Computed values

DFT (r2SCAN) predicts that Sn4Se5S3 in Cm (-2% biaxial strain in the (010) plane) has a longest S–neighbour distance in the first coordination sphere of 2.610 Å and a lattice strain perpendicular to the (010) planes of 1.121 %.